DFT results

Task: estimate the r2SCAN+rVV10 result for a 2D sheet of NaTaOCl4 (No. 12) (2-layer) (remark: doubtful: the cells may differ in a second way, such as a distortion that only some of them made, so their differences needn't come from the stated change).
Answer: calculated Eg^dir 3.496 eV

Task: estimate the HSE06 result for Zr10ZnCdPb6 (No. 162) (remark: doubtful: it includes the strain energy of another functional's geometry).
Answer: enthalpy of mixing ΔH_mix from the P63/mcm end members Zr5CdPb3 and Zr5ZnPb3 3.584 meV atom⁻¹

Task: estimate the vdW-DF-cx+SOC result for K2MnH6 (No. 225).
Answer: largest local magnetic moment (spin contribution) 3.059 Bohr magnetons and magnitude of the largest atomic orbital magnetic moment 0.001 Bohr magnetons

Task: estimate the r²SCAN result for a neutral Rh-site vacancy in ScRhAu2 (No. 123) (32-atom simulation cell).
Answer: average nearest-neighbor outward relaxation at the defect site 0.010 angstrom and maximum displacement of a host atom from its unrelaxed position 0.082 angstrom

Q: What does MACE-MPA-0 (machine-learned potential) give for TaNbCo (No. 69)?
A: The K0 is 239 GPa.

Task: estimate the optPBE-vdW result for the (010) surface of In3PSb2 (Cm) (6.7 Å film).
Answer: electron affinity (EA) 4.49 eV

Task: estimate the N12 result for a neutral S vacancy (site 2 of 3) in Ba2VS4 (P21/m) (28-atom cell).
Answer: average DOS within approximately ±0.4 eV of the Fermi level 0.468 states/eV per atom, spin polarization near the Fermi level 65.75 %, total spin moment ms of the cell 3.998 Bohr magnetons and largest local magnetic moment (spin contribution) 1.237 Bohr magnetons

Task: estimate the HSE06 result for the IrNi5 (10-10) surface (No. 189) (11.3 Å thick film).
Answer: average DOS within approximately ±0.2 eV of the Fermi level 0.221 states/eV per atom, spin polarization near the Fermi level 6.90 % and largest local magnetic moment (spin contribution) 1.308 Bohr magnetons

Q: What does HSE06 give for the MgTiO3 (100) surface (No. 2) (20.1 Å thick film)?
A: The calculated band gap is 5.26 eV.
When bulk MgTiO3 (geikielite, R-3) is measured, the band gap is 3.7 eV.

Q: What does BEEF-vdW give for a (110) film of MgYPt2 (about 7 Å thick, with Cd for the outermost Mg)?
A: The work function is 4.23 eV.

Q: What does PBEsol give for the RhIn2 (101) surface (No. 140) (10.7 Å thick film) (remark: doubtful)?
A: The average DOS within approximately ±0.2 eV of the Fermi level is 0.432 states/eV per atom.

Q: What does r2SCAN+SOC give for a neutral As antisite on the Sc site (next to 2 As, 1 S and 3 Te) in Sc8As3Te4S (No. 166) (32-atom supercell, elemental reference states) (remark: doubtful: it includes the strain energy of another functional's geometry)?
A: The defect formation energy is 3.33 eV.

Q: What does PET-OMAD-S (machine-learned potential) give for a neutral Mg-site vacancy in Mg2In5Bi (No. 55) (32-atom supercell, elemental reference states)?
A: The defect formation energy is 0.44 eV.

Task: estimate the r²SCAN result for Ga6N2P3As (No. 8).
Answer: mean nearest-neighbor distance dNN(Ga) 2.074 angstrom

Task: estimate the PBEsol result for Ru6CuIr2Co6 (No. 8) (remark: not the ground state).
Answer: mean atomic volume 12.2 A^3/atom

Q: What does HSE06 give for the MgLaIr2Ge2 (10-10) surface (No. 164) (15.0 Å thick film)?
A: The work function is 4.61 eV.

Q: What does HSE12 give for TlZnCl3 (No. 12)?
A: The calculated band gap is 5.50 eV.

Q: What does HSE06 give for I substituting for S (next to 3 Ge) in SnGe6S3Te4 (Cm) (1 in 6) (remark: doubtful: it includes the strain energy of another functional's geometry)?
A: The substitutional energy is 0.87 eV.

Task: estimate the HSE12s result for Ag2AlBO4 (No. 82).
Answer: calculated Eg^dir 3.235 eV

Task: estimate the r²SCAN result for the LaGaAl3 (100) surface (No. 107) (8.5 Å thick film).
Answer: work function 3.82 eV

Q: What does r²SCAN give for a neutral Mg-site vacancy in MgPd4Sb (No. 12) (36-atom simulation cell)?
A: The average DOS within approximately ±0.4 eV of the Fermi level is 0.390 states/eV per atom.

Task: estimate the LDA result for the (100) surface of RbAuSe (Cmcm) (13.5 Å film) (remark: doubtful: it includes the strain energy of another functional's geometry).
Answer: surface energy γ 0.23 J/m2

Q: What does HSE06+D3(BJ) give for Rh substituting for Mo in 3R-MoS2 (R3m) (5% Rh)?
A: The calculated maximum gap around the Fermi energy is 0.884 eV, the calculated highest occupied to lowest unoccupied eigenvalue gap is 0.884 eV, the total spin moment ms of the cell is 3 Bohr magnetons and the largest local magnetic moment (spin contribution) is 0.548 Bohr magnetons.

Q: What does BLYP give for the PdAg (11-20) surface (No. 187) (4.2 Å thick film)?
A: The average DOS within approximately ±0.2 eV of the Fermi level is 0.847 states/eV per atom.

Task: estimate the r2SCAN0 result for Hf substituting for Lu in NaLuRuH6 (F-43m) (1 in 4) (remark: doubtful).
Answer: total spin moment ms of the cell 0.250 Bohr magnetons and largest local magnetic moment (spin contribution) 0.037 Bohr magnetons

Q: What does OFR2 give for the La6CN2 (110) surface (No. 2) (9.2 Å thick film)?
A: The work function is 2.62 eV.

Q: What does BEEF-vdW give for a Rh-on-Ir substitution in SrCa2LaIr (No. 10) (1 out of 6)?
A: The average DOS within approximately ±0.4 eV of the Fermi level is 0.778 states/eV per atom.

Task: estimate the CAM-B3LYP result for MoPt2Se4STe (No. 1) (remark: doubtful: it includes the strain energy of another functional's geometry).
Answer: enthalpy of mixing ΔH_mix from the Cm end members MoPt2Se5Te and MoPt2S5Te 6.636 meV atom⁻¹

Q: What does HSE06 give for the (010) surface of Sc3InGaN5 (Imm2) (9.0 Å film)?
A: The mean nearest-neighbour distance is 2.177 angstrom, the distance between the top and bottom atomic planes of the slab is 6.843 angstrom and the closest atom–atom distance is 2.104 angstrom.

Task: estimate the r2SCAN+D3(BJ) result for K2PdS2 (No. 71).
Answer: mean atomic volume 23.5 A^3/atom

Task: estimate the r²SCAN result for a neutral Cu-site vacancy in Mg4Au3Cu (No. 166) (32-atom simulation cell).
Answer: average nearest-neighbor outward relaxation at the defect site -0.020 angstrom and maximum displacement of a host atom from its unrelaxed position 0.045 angstrom

Q: What does PBEsol give for Cu2ZnGeSe3Te (No. 38)?
A: The mean atomic volume is 22.8 A^3/atom.